Computed values

compound; case; method; remark; result
adsorbate-free CoSi₂(111) cut to expose an intact Si-Co-Si sandwich layer; "surface Si atom (bonded to 3 Co and 3 Si, and to Sn of the adsorbate; 0.1 Å below the adsorbate-free surface's top heavy atom) beside intact adsorbed SnCl4, adsorbed at a surface density of 0.91 × 10¹⁴ per cm²"; r2SCAN ΔSCF on r2SCAN+rVV10 geometries; "its lab check passed, but had no case like this; partly dissociated, with a bond stretched by over 18%; at best metastable, as a reacted form is lower"; "Si 2p3/2 binding energy (referenced to the Fermi level, calibrated to one measured line) 99.15 eV; E_B(Si 2p3/2) − E_B(substrate Si 2p3/2) -0.24 eV; Si 2p3/2 BE shift from the substrate line (initial-state part only) -0.13 eV; final-state relaxation term in BE(Si 2p3/2) − BE(substrate Si 2p3/2) -0.11 eV"
AlN(101̄0) with 1 ML of NH₂ on Al and 1 ML of H on N (1 ML = one per top-layer atom of that element); "Si atom (in Cl3Si; bonded to 3 Cl, and to 2 N of the surface) of the adsorbed product of the step N-H* + SiCl4 → N-SiCl3* + HCl, adsorbed at a surface density of 1.08 × 10¹⁴ per cm²"; PBEsol ΔSCF on r2SCAN+rVV10 geometries; "its lab check passed, but had no case like this; the product may have lower forms"; E_B(Si 2p3/2) (adsorbate-free surface E_vac = 0, calibrated to one experimental line) 106.15 eV